DFT results

Q: What does PBE0-D3(BJ) on r2SCAN+rVV10 geometries give for one triplet O2 molecule in vitreous Al2SiO5 (lowest-energy solute site in one amorphous cell, centred 2.38 Å from the nearest atom of the solute-free host, minimum solute–host separation r(O–Al) = 2.54 Å) (remark: not checked against measurements; a learned potential made the glass; bonds of the glass change; the search can miss sites where the gas takes an electron or reacts; counted from a lower form of the glass)?
A: The energy of solution from the gas phase (negative if energetically favourable) is 0.53 eV.